First-principles data

crystal & space group & theory & result \\
\hline
trigonal Ti$_{6}$CN & #163 & the RPA on the bulk modulus (on r2SCAN's orbitals) & RPA bulk modulus 154 GPa \\
tetragonal manganese gold silicide MnAuSi$_{2}$ & #123 & DFT (r2SCAN) & density 9.64 g/cc; formation energy with respect to competing phases 86 meV/atom; cohesive energy E$_{c}$ 4.11 eV atom⁻¹; electronic density of states at the Fermi level N(E$_{F}$) 0.22 per eV per atom \\
monoclinic GeSi$_{2}$N$_{4}$ & #11 & r2SCAN+rVV10 & volume 11.0 Å3/atom \\
tetragonal tantalum tungsten carbide Ta$_{2}$WC$_{2}$ & #129 & DFT (r2SCAN) & total magnetic moment per atom 0.00 μB/atom \\
orthorhombic lithium nickel oxide Li$_{5}$NiO$_{4}$ & #59 & r2SCAN+U & volume 9.4 Å3/atom \\
orthorhombic Ba-Cu-In-Bi compound Ba$_{4}$CuInBi$_{4}$ & #23 & DFT (r2SCAN) & calculated smallest direct gap 0.41 eV \\
monoclinic magnesium scandium telluride Mg$_{2}$Sc$_{2}$Te$_{5}$ & #8 & DFT (r2SCAN) & volume 29.6 Å3/atom \\
orthorhombic Zr-Co-Zn compound Zr$_{3}$CoZn & #63 & DFT (r2SCAN) & total magnetic moment per atom 0.24 μB/atom \\